DFT results

With r2SCAN, we obtain for tetragonal Cu4 Mg1 Zn8 (#139) a mean Bader basin volume (Mg) of 6.5 Å³, a mean Bader basin volume (Cu) of 13.5 Å³ and a mean Bader basin volume (Zn) of 14.9 Å³. With r²SCAN+U, we obtain for cubic Ce2 Mn1 O4 (#227) a formation energy of -3.1 eV per atom. With r²SCAN+rVV10, we obtain for orthorhombic La2 Ni1 P1 (#63) a colour CIELAB (L*) of 71, a colour CIELAB (a*) of -2, a colour CIELAB (b*) of 5 and a colour CIELAB (C*) of 5. Calculations on orthorhombic Cu1 Mg3 S8 Sn2 (#44) with r2SCAN yield a bulk over shear modulus of 3.07, a longitudinal sound speed of 5.27 km/s, a transverse sound speed of 2.51 km/s, a mean sound speed of 2.82 km/s, a Debye temperature of 306 K and a minimum lattice thermal conductivity of 0.76 W/(m K). With r²SCAN+rVV10, we obtain for AgCd3Br8 (C2/m) a mean Bader basin volume (Ag) of 17.7 Å³, a mean Bader basin volume (Cd) of 16.8 Å³ and a mean Bader basin volume (Br) of 33.8 Å³. Calculations on Ag6(BO4)(SO4) (I41/amd) with r2SCAN yield a field gradient Vzz (B) of 0.04 ×10²¹ V/m², a field gradient's asymmetry (B) of 0.00, a quadrupole coupling size (B) of 0.040 MHz, a highest NQR line (B) of 0.020 MHz, a field gradient Vzz (S) of 0.20 ×10²¹ V/m² and a field gradient's asymmetry (S) of 0.00. Calculations on K2ReS4 (P21/m) with r²SCAN+rVV10 yield a plasma frequency of 0.90 eV, a rms Fermi velocity of 1.45 ×10⁵ m/s, a resistivity times mean free path of 94.6 ×10⁻¹⁶ Ω m², a lowest plasma frequency of 0.61 eV, a highest plasma frequency of 1.19 eV and a resistivity times mean free path along best axis of 59.1 ×10⁻¹⁶ Ω m². Calculations on cubic Fe16 Si7 U6 (#225) with r2SCAN yield a states at the Fermi level per eV per atom of its element (U 6d) of 0.46, a states at the Fermi level per eV per atom of its element (U 5f) of 1.33, a states at the Fermi level per eV per atom of its element (Fe 3d) of 0.75 and a states at the Fermi level per eV per atom of its element (Si 3p) of 0.28.